CdCN2 (cadmium carbodiimide) (R-3m), (11-20)-oriented surface, 5.3 Å film / HSE06 / mean distance to the nearest neighbour 1.467 Å / distance between the film's outermost nuclei 3.544 Å / shortest distance between two atoms 1.218 Å
CdZn3Se3Te (Imm2) / PBEsol / volume 25.2 Å³/atom
Pb4SnSe4Te (R-3m), (11-20) surface, 8.7 Å film / PET-MAD-S 1.6 (machine-learned potential) / surface energy 0.25 J/m2
CaAu2GaGe (P4/nmm), (100)-oriented surface, 6.4 Å film / r2SCAN / density of states within about 0.2 eV of the Fermi level 0.565 states/eV per atom
CaMg6Y2 (P-31m), neutral Mg vacancy, 54-atom cell, from the pure elements / OFR2 (remark: doubtful: it includes the strain energy of another functional's geometry) / formation energy 1.32 eV
Sc2CuAgO4 (P2/m) / HSE06 / calculated band gap 3.47 eV
Co5Pt2Pd (R3m) / r2SCAN / lattice constant a 2.645 Å / lattice constant c 50.39 Å
Zr4RhGa (I422), neutral rhodium antisite on the zirconium site (RhZr), 24-atom cell / r2SCAN / mean outward shift of the defect site's first shell of neighbours -0.035 Å / largest shift of a host atom 0.297 Å
MgTi4O8 (F-43m), (001)-oriented surface, 8.4 Å film / PBEsol / work function 3.34 eV
ZrNi12 (I4/mmm), neutral missing nickel atom (VNi) (12-fold site), 26-atom cell, Zr-rich / MACE-MPA-0 (machine-learned potential) / formation energy 1.23 eV
Ag7Cu3 (P4mm), (110) surface, 8.0 Å film / LDA / work function 4.77 eV
ScAgTiS4 (Imma), Sb substituting for Ti, 1 in 4 / AM05 / substitution energy 3.51 eV